Calculated properties

molybdenite (molybdenum(IV) sulfide) [P63/mmc], complex formed by interstitial H and F replacing S, 2H polytype, at the measured lattice, charge 0, Cs symmetry
functional: RPBE
bond length H-Mo (at the defect): 1.652 Å
bond length F-H (at the defect): 1.716 Å

exchange reaction TiBr4(g) + BCl3(g) → TiBr3Cl(g) + BBrCl2(g)
functional: ωB97M-V//ωB97X-D3(BJ)
remark: not checked against measurements
transition-state enthalpy at 298 K (relative to the separated reactants, singlet path, step 1 of 2): 37.8 kJ/mol